TlAlPAs (space group P-4m2, no. 115) was studied in hybrid DFT (HSE06), where its calculated smallest direct gap equals 0.892 eV. 2H-WSe2 (space group P63/mmc) (-3% uniaxial strain along [0001]) was studied in DD-RSH-CAM, where its calculated band gap equals 1.27 eV. When unstrained WSe2 (layer-type, P63/mmc) is measured, the band gap is 1.2 eV. Within HISS, AgTi4 (space group I4/mmm, no. 139) is found to have a lowest optical phonon at the zone centre (negative if imaginary) of 106.7 cm⁻¹. Within PET-OMat-S (machine-learned potential), rock-salt TaC (-1.5% biaxial (110) strain at constant perpendicular cell length) is found to have an energy relative to the unstrained cell of 12.79 meV/atom and a mean in-plane stress, positive in tension of -12.72 GPa. Within DFT (PBEsol), Sr2Ca4Te3Se3 (space group C2/m, no. 12) is found to have a static dielectric constant of 13.3. Hf2TiMnAl3 (space group P6mm, no. 183) (-1% [11-20] uniaxial strain) was studied in DFT (r2SCAN) (remark: doubtful), where its calculated band gap equals 0.00 eV. Ba4Se3Te (space group I4/mmm) (-0.5% uniaxial strain along [110]) was studied in DFT (PBEsol) (remark: without LO-TO splitting), where its highest zone-center phonon frequency equals 134 cm⁻¹. CaMgAu2 (space group P4/mmm, no. 123) was studied in DFT (PBEsol) (remark: without LO-TO splitting), where its highest zone-center phonon frequency equals 247 cm⁻¹.